DFT results

According to PBEsol, interstitial F at the 1/2⟨111⟩ 71° mixed dislocation in W in Im-3m (Burgers vector 1/2⟨111⟩, line along ⟨111⟩, glide plane (110), one defect per 8.2 Å of line) has a shortest interatomic distance to F in the bulk crystal of 2 Å and a Löwdin partial charge of F in bulk material of -0.26 e.
At the PBEsol level, interstitial F at the 1/2⟨110⟩ 60° dislocation in Ir in Fm-3m (Burgers vector 1/2⟨110⟩, line along ⟨110⟩, glide plane (111), one defect per 8.1 Å of line) shows a shortest interatomic distance to F in the bulk crystal of 1.99 Å and a Löwdin partial charge of F in bulk material of -0.38 e.
At the r2SCAN level, F dopant on the C sublattice at the Si core of the 30° Shockley partial on the basal plane in silicon carbide in P6$_3$mc (4H polytype, Burgers vector 1/3⟨1-100⟩, line along ⟨11-20⟩, glide plane (0001), core structure: glide set, with its core atoms paired along the line, one defect per 12.3 Å of line) shows a d$_{min}$(F–X) in bulk, X = any neighboring atom, charge state +1 of 1.79 Å and a Löwdin partial charge of F in the bulk for the +1 charge state of -0.42 e.